Q: What does r2SCAN+rVV10 give for the reaction Zn-O-H* + Zr(NMe2)4 → Zn-O-Zr(NMe2)3* + HNMe2 (next cycle's ligand exchange; following O-H* + ZnMe2 → O-ZnMe* + CH4 and then O-ZnMe* + H2O → O-Zn(OH)* + CH4; the grafted Zn is bonded to one O and one OH of the surface) on hydroxylated α-cristobalite SiO2(101) (single silanols, 4.9 OH/nm²) (simulation box cross-sectional area: 1.63 nm2) (remark: not checked against measurements)?
A: The ΔE_ads of the pre-reaction complex (negative when bound) is -1.99 eV, the reaction energy from separated reactants to separated products is -1.58 eV, the energy of the adsorbed products relative to the separated reactants, prior to desorption is -2.89 eV and the energy change on desorption of the product molecule (adsorbed → gas) is 1.32 eV.